Q: What does r2SCAN+rVV10 give for InPb3 [Pm-3m]?
A: The total magnetic moment per atom is 0.0 μB per atom.

Task: estimate the r2SCAN+rVV10 result for Cu4TiTe4 [P-43m, No. 215].
Answer: total magnetic moment per atom 0.0 μB per atom

Task: estimate the r²SCAN result for CaCo2O4 [Pmmn, No. 59].
Answer: total magnetic moment per atom 0.0 μB per atom

Q: What does r2SCAN+rVV10 give for Ti3Pt2Bi2 [I4/mmm]?
A: The total magnetic moment per atom is 0.0 μB per atom.

Q: What does r²SCAN give for Ba2Pd2Cd [Immm, No. 71]?
A: The total magnetic moment per atom is 0.0 μB per atom.

Task: estimate the r2SCAN+rVV10 result for La5P4Se [Immm, No. 71].
Answer: total magnetic moment per atom 0.0 μB per atom

Task: estimate the r2SCAN+rVV10 result for MgH2F4 [R-3].
Answer: total magnetic moment per atom 0.0 μB per atom

Q: What does vdW-DF3-opt2 give for Y2PBr2 [P-3m1]?
A: The total magnetic moment per atom is 0.0 μB per atom.